Calculated properties

- EuY(BO3)2 [R-3]: r²SCAN saturation magnetic polarisation J_s 0.57 T
- Ni2Al9 [P21/c, monoclinic]: r²SCAN worst-axis resistivity scaling figure of merit ρ_0 × λ 17.3 ×10⁻¹⁶ Ω m²
- ZrNiGe2 [P4/nmm]: r²SCAN reflectance at a wavelength of 450 nm 49 %, reflectance at a wavelength of 550 nm 53 %, reflectance at a wavelength of 633 nm 52 %, reflectance at a wavelength of 650 nm 53 %
- VRu2Be [P4/mmm, tetragonal]: r²SCAN atomic volume 12.0 Å3/atom
- CePuVN4 [P-1, triclinic]: r²SCAN density of states at the Fermi level with spin-orbit coupling 0.47 per eV per atom
- Na2SrUTe4 [I-4m2, tetragonal]: r2SCAN+rVV10 theoretical minimum direct band gap 0.74 eV, bandgap calculated with spin–orbit coupling (SOC) 0.40 eV
- Cs8Au4HCl3 [R-3m, rhombohedral]: r2SCAN+rVV10 Cs 5p electron count per atom (filled states) 6.0, occupied Cs 5p band center relative to the valence band maximum -8.22 eV, Au 5d electron count per atom (filled states) 10, occupied Au 5d band center relative to the valence band maximum -1.97 eV, H 1s electron count per atom (filled states) 1.6, occupied H 1s band center relative to the valence band maximum -0.24 eV
- ordered Cd0.5Zn0.5Te [Cm, monoclinic]: r2SCAN+rVV10 DOS effective mass m_d* of the conduction band 0.11 mₑ, electron effective density of states (Nc) at 300 K 9.2e+17 per cm³, energy offset of the second conduction band from the first 0.42 eV, hole mass 0.69 mₑ, hole density-of-states effective mass 0.83 mₑ, effective density of states in the valence band at 300 K 1.9e+19 per cm³